Calculated properties

PdSe$_2$ (Pbca, No. 61), Bi on the Se site, 1 of 16 replaced by rVV10 → DOS within ~0.4 eV of E$_F$ 0.568 states/eV per atom
Mg$_2$SSe (P4/mmm, No. 123), (110) facet, thickness t = 13.3 Å by r2SCAN → calculated band gap 2.91 eV
YZrCl2, sheet by PBE (remark: doubtful) → DOS within ~0.4 eV of E$_F$ 0.663 states/eV per atom
In$_2$Ga$_3$AsSb$_4$ (Cm, No. 8), Ge on the In site (next to 2 As and 2 Sb), dopant: Ge, 16.7% by r2SCAN → lattice parameter a 14.53 Å, length of lattice vector b 4.408 Å, c 10.72 Å, average bond length at the dopant site (4 nearest neighbors) 2.640 Å, per-atom volume change ΔV/V$_0$ -0.041 %
TaReS2Te2 (Imm2) by PBEsol → DOS within ~0.4 eV of E$_F$ 0.482 states/eV per atom
Nb$_2$SC (Imm2, No. 44), (010) facet, thickness t = 7.9 Å by PBE → E$_{surf}$ 2.26 J m-2
GeSi$_3$ (P3m1, No. 156), neutral Ge vacancy defect, 36-atom host supercell, Ge-rich regime by rSCAN (remark: doubtful: it includes the strain energy of another functional's geometry) → E$_f$ 3.47 eV
Sn$_3$SeTe$_2$ (P$\bar{3}$m1, No. 164), (10$\bar{1}$0) facet, thickness t = 7.6 Å by PBEsol → calculated minimum vertical band gap 0.548 eV
GeSiCSn (P3m1), (11-20) surface, 7.5 Å film by PBE → ⟨d$_{NN}$⟩ 2.061 Å, film thickness measured between the outermost atomic centers 6.919 Å, minimum interatomic distance 1.779 Å
delta3-MoN by r2SCAN+rVV10 → DOS within ~0.4 eV of E$_F$ 0.363 states/eV per atom
Sn3H, sheet, with Br for the outermost H by PBE → electron work function 5.78 eV
CuPt-type InGaAs$_2$, S on the As site (next to 1 Ga and 3 In), 1 of 14 replaced by RPBE → calculated gap between the highest occupied and lowest unoccupied levels 0.000 eV
Al$_3$In$_5$Ga$_2$As$_{10}$ (Pm, No. 6) by PBEsol → ΔH$_f$ -0.27 eV per atom
PtNiSi$_2$ (Pmc2$_1$, No. 26), (010) facet, thickness t = 5.8 Å by PBEsol → E$_{surf}$ 2.30 J m-2
In$_9$AlGa$_2$Te$_3$Se$_9$ (P31m, No. 157) by LDA → calculated band gap 0.25 eV
LiI (Fm-3m), (110) surface, 10.6 Å film by PBE → ionisation energy 5.79 eV [measured: LiI (Fm-3m): ionisation energy = 7.3 eV (photoemission threshold)]